Formula, Case, Method, Remark, "Permeation activation energy E_P (maximum along the most favorable pathway through the glass, measured from the free gas) [eV]", Migration barrier from the lowest-energy site to the highest saddle point on the most favorable path through the glass [eV]
amorphous WO3, "one H2 molecule, at one cell's bottleneck, centred 3.17 Å from the nearest atom of the undisturbed glass, closest contact H to O 3.09 Å", r2SCAN on r2SCAN+rVV10 geometries, "not checked against measurements; a learned potential made the glass; its cells are open ones, with large voids; a lower path may be missing; the top is approximate, as no saddle converged", -0.01, 0.06